Calculated properties

IrGe4 (iridium germanide) [P3_121], substitutional Pt on the Ir site, 1 of 6 replaced; MS0; density of states within about 0.4 eV of the Fermi energy: 0.215 states/eV per atom